Simulation summary

TiVS4 (P-3m1)
functional: PET-OMat-S (machine-learned potential)
remark: doubtful: it includes the strain energy of another functional's geometry
heat of formation: -1.03 eV atom⁻¹